Computed values

| Crystal | Case | Functional | Remark | log10 of the reaction probability at 250 °C |
|---|---|---|---|---|
| TiN(111) covered by a complete O layer continuing the N sublattice, with H on one third of the O atoms | reaction Ru(PhEt)(Et-chd) → Ru(PhEt)* + Et-chd (with further changes of bonds; Ru(PhEt)(Et-chd) = (1-ethyl-1,4-cyclohexadiene)(ethylbenzene)ruthenium), 0.93 nm² periodic slab, gas held at 10 Pa | transition-state theory on r2SCAN+rVV10 | this method missed its lab check on sticking probabilities; from a constrained structure, not a true saddle; with estimated vibrations | -8.6 |
| amorphous SiO₂ with 4.1 OH/nm² | reaction O-H* + Ru(acac)3 → O-Ru(acac)2* + Hacac (Ru(acac)3 = tris(acetylacetonato)ruthenium) at a full inhibitor layer of acetic acid (bound by AcOH + OH* → C2H3O2* + H2O; 3.4 per nm²), less one molecule per cell,, 1.45 nm² periodic slab, gas held at 10 Pa | transition-state theory on optB88-vdW//r2SCAN+rVV10 | not checked against measurements; from a constrained structure, not a true saddle; one patch of a glass that a learned potential made; the slab has a lower form; the top may be a constrained point on the way into the layer; with estimated vibrations | -10.4 |
| amorphous Al₂O₃ with 7.2 OH/nm² | reaction Ru(PhEt)(Et-chd) → Ru(PhEt)* + Et-chd (Ru(PhEt)(Et-chd) = (1-ethyl-1,4-cyclohexadiene)(ethylbenzene)ruthenium), 1.11 nm² periodic slab, gas held at 10 Pa | transition-state theory on optB88-vdW//r2SCAN+rVV10 | r2SCAN+rVV10 missed its lab check on sticking probabilities; a lower path may exist; an upper limit; from a constrained structure, not a true saddle; one patch of a glass that a learned potential made; the slab has a lower form; with estimated vibrations | -17.3 |